{"compound": "ScCr6Ge6", "space_group": "P6/mmm", "system": "(10-11) surface, 7.6 Å film", "method": "r²SCAN", "remark": "doubtful: the cells may be in different spin or electronic states, so their differences needn't come from the stated change", "average nearest-neighbour interatomic distance [Å]": 2.504, "film thickness measured between the outermost atomic centers [Å]": 6.773, "shortest interatomic distance d_min [Å]": 2.448}
{"compound": "MgLaZnIn2", "space_group": "I-4m2", "system": "(100) surface, 4.5 Å film", "method": "r²SCAN", "average nearest-neighbour interatomic distance [Å]": 2.846, "film thickness measured between the outermost atomic centers [Å]": 3.503, "shortest interatomic distance d_min [Å]": 2.696}
{"compound": "AlGa₂Hf₂", "space_group": "Fdd2, no. 43", "system": "(100) surface, 7.0-Å-thick slab", "method": "r²SCAN", "average nearest-neighbour interatomic distance [Å]": 2.651, "film thickness measured between the outermost atomic centers [Å]": 6.172, "shortest interatomic distance d_min [Å]": 2.505}
{"compound": "InAu₄Sc₅", "space_group": "P4/mmm, no. 123", "system": "(101) surface, 6.6-Å-thick slab", "method": "r²SCAN", "average nearest-neighbour interatomic distance [Å]": 2.780, "film thickness measured between the outermost atomic centers [Å]": 5.958, "shortest interatomic distance d_min [Å]": 2.732}